Computed values

We ran PBEsol+D3 on AsSeCl [P3m1] and found that its volume is 23.3 Å³/atom.